Calculated properties

r²SCAN predicts that a Zn atom (neighbours O at 1.92, 1.98 and 2.14 Å; H at 1.64 Å; nearest metal Zn at 2.72 Å; 1.64 Å from the defect) at an O vacancy holding one H (charge -1; as H on metal; the missing O was bonded to 2 In, 1 Ga and 1 Zn; nearest metals In at 1.6 Å, In at 2.0 Å, Zn at 2.2 Å, Ga at 3.3 Å and Ga at 3.4 Å) in InGaZnO<sub>4</sub> (amorphous) (remark: such values missed their lab check; a learned potential made the glass; metals trap two of the electrons, and in HSE06 such forms are almost never as stable as charge +1; the sign means little, as η is near 1) has a QCC C_Q for Zn-67 of 22.5 MHz and a quadrupolar asymmetry of 0.95.